Calculated properties

Within HSE06 on r²SCAN+rVV10 geometries, polar Pca2₁ Hf0.5Zr0.5O2 with cation-site fractions of 3.12% Ge and 3.12% Ce (stress-free, one Hf15Zr15GeCeO64 SQS, homogeneous ferroelectric reversal along the tetragonal-mediated path) (remark: not checked against measurements) is found to have a polarization switching barrier of 28.5 meV per formula unit. Within DFT-PBEsol, wurtzite ZnS alloyed with Mg at 4.17% of the cation sites (0 GPa, one Zn46Mg2S48 quasirandom supercell, spatially uniform +P to −P switching through P6_3/mmc) (remark: not checked against measurements) is found to have a polarization switching barrier of 327.1 meV per formula unit and a relative energy of the reversed state (initial state = 0, dopants not redistributed) of 0.0 meV per formula unit.